First-principles data

harmonic transition-state theory on optB88-vdW//rev-vdW-DF2 run on reaction Ru(cod)* + O* → Ru(cyclo[CCH2CH2CHCHCH2CH2CH])* + OH* on Ru(0001), cod: 1,5-cyclooctadiene (remark: the same calculation in rev-vdW-DF2 missed its lab check on barriers) finished: log10 of the forward rate constant in s⁻¹ at 200 °C, per site at unit coverages = 1.0, log10 of the forward rate constant in s⁻¹ at 300 °C, per site at unit coverages = 3.1, log10 of the forward rate constant in s⁻¹ at 400 °C, per site at unit coverages = 4.5, log10 of the reverse reaction rate per site in s⁻¹ at unit coverages and 300 °C = 5.8
harmonic transition-state theory on rev-vdW-DF2 run on loss of a C atom from CCHCHC(C)C* to the Ir(211) surface, leaving CCHCHCC* + C* (remark: this method missed its lab check on barriers) finished: log10 k_fwd (s⁻¹) at 200 °C = -2.7, log10 k_fwd (s⁻¹) at 300 °C = 0.2, log10 k_fwd (s⁻¹) at 400 °C = 2.2, log10 of the reverse reaction rate per site in s⁻¹ at unit coverages and 300 °C = -1.0
harmonic transition-state theory on optB88-vdW//rev-vdW-DF2 run on the reaction MoCpN(CO)2* → MoCpN(CO)* + CO* on Mo(110) (remark: the same calculation in rev-vdW-DF2 missed its lab check on barriers) finished: log10 k_fwd (s⁻¹) at 200 °C = 2.7, log10 k_fwd (s⁻¹) at 300 °C = 4.6, log10 k_fwd (s⁻¹) at 400 °C = 5.9, log10 of the reverse reaction rate per site in s⁻¹ at unit coverages and 300 °C = 7.5
harmonic transition-state theory on rev-vdW-DF2 run on loss of one H atom from adsorbed CH3CHC(O)CHCHC to the Rh(211) surface, leaving CH2CHC(O)CHCHC* and H* (remark: this method missed its lab check on barriers) finished: log10 k_fwd (s⁻¹) at 200 °C = 10.4, log10 k_fwd (s⁻¹) at 300 °C = 10.8, log10 k_fwd (s⁻¹) at 400 °C = 11.1, log10 of the reverse reaction rate per site in s⁻¹ at unit coverages and 300 °C = 7.1
harmonic transition-state theory on RPBE//rev-vdW-DF2 run on reaction Al(hfac)(CH3)* → Al(CH3)* + hfac* on Al-terminated θ-CuAl2(001), hfac: hexafluoroacetylacetonate (remark: the saddle has no imaginary mode on a rigid slab; the barrier may be too low, as DFT didn't follow the whole path) finished: log10 k_fwd (s⁻¹) at 200 °C = -1.2, log10 k_fwd (s⁻¹) at 300 °C = 1.4, log10 k_fwd (s⁻¹) at 400 °C = 3.2
harmonic transition-state theory on rev-vdW-DF2 run on reaction Mo(N(CH3)2)4* → Mo(N(CH3)2)3* + N(CH3)2* on Si-terminated tetragonal MoSi2(112) precovered with 3.6 N(CH3)2 per nm², simulation cell of 1.65 nm² in the surface plane (remark: this method missed its lab check on clean surfaces' barriers; DFT didn't follow the whole path; may be too fast, as any rise to the separated fragments isn't counted) finished: log10 k_fwd (s⁻¹) at 200 °C = -18.7, log10 k_fwd (s⁻¹) at 300 °C = -14.5, log10 k_fwd (s⁻¹) at 400 °C = -11.5, log₁₀ of the reaction probability per gas-surface collision at 300 °C, without blocking by the layer = -27.1
harmonic transition-state theory on rev-vdW-DF2 run on the reaction Sc(CH3)I2* + H* → ScI2* + CH4* on Al/Sc-terminated Al3Sc(111) (remark: this method missed its lab check on barriers; the saddle is only one stage's, and another may be higher; DFT didn't follow the whole path) finished: log10 of the forward rate constant in s⁻¹ at 200 °C, per site at unit coverages = 4.3, log10 of the forward rate constant in s⁻¹ at 300 °C, per site at unit coverages = 5.9, log10 of the forward rate constant in s⁻¹ at 400 °C, per site at unit coverages = 7.0, log10 of the reverse reaction rate per site in s⁻¹ at unit coverages and 300 °C = 6.4
harmonic transition-state theory on rev-vdW-DF2 run on *CH3CCHCCH3 → *CH3CCHCCH2 + *H on the Al/Ni-terminated NiAl(110) facet (remark: this method missed its lab check on barriers) finished: log10 k_fwd (s⁻¹) at 200 °C = 8.4, log10 k_fwd (s⁻¹) at 300 °C = 9.1, log10 k_fwd (s⁻¹) at 400 °C = 9.6, log10 of the reverse reaction rate per site in s⁻¹ at unit coverages and 300 °C = 7.8